r²SCAN+U gives CsMoF4 in P4/mmm a site magnetic moment (max.) of 1.70 μ_B, a μ_0M of 0.00 T and an energy by which FM order is favored over the best competing order of -55.4 meV per magnetic atom.

DFT-PBE gives Ca2BeF6 in C2/c a volume per atom of 12.2 Å³ per atom.

DFT-r2SCAN gives Mn2Fe2O5 in Cmcm a volume per atom of 10.1 Å³ per atom.

DFT-HSE06 gives cobalt hydroxide in P-3m1 a volume per atom of 8.3 Å³ per atom.